{"compound": "hexagonal NiPd", "space_group": "P-6m2", "system": "under biaxial strain of -0.75% in the (10-10) plane", "method": "CHGNet 0.3.0 (machine-learned potential)", "strain energy [meV atom⁻¹]": 1.100, "average in-plane normal stress (+ tensile, − compressive) [GPa]": -1.736}
{"compound": "monoclinic Ge2Si6VW3", "space_group": "Cm", "system": "+2% biaxial (100) strain at constant perpendicular cell length", "method": "PET-OMat-S (machine-learned potential)", "strain energy [meV atom⁻¹]": 15.18, "average in-plane normal stress (+ tensile, − compressive) [GPa]": 8.329}